Computed values

Crystal  Space group  Functional  Volume [Å3/atom]
Heusler Co2TiAl  Fm-3m  DFT (r2SCAN)  12.3